optB88-vdW on rev-vdW-DF2 geometries run on bare NiAl(110), ordered monolayer of the phosphonic acid C10H6F17O3P (R-PO(OH)2 → RPO3H* + ½ H2, R = 1H,1H,2H,2H-perfluorodecyl), 3.46 molecules per nm², 2 per cell (remark: this kind of calculation missed its lab check; such changes were mostly too negative; noisy by about 0.05 eV) finished: work function difference (coated minus uncoated) = -0.42 eV